HSE06 predicts that AuAgLa$_{2}$ [No. 38] (remark: doubtful: it includes the strain energy of another functional's geometry) has a formation enthalpy of -0.55 eV per atom. LDA predicts that In3Ge [I4/mmm] has a formation enthalpy of 0.10 eV per atom.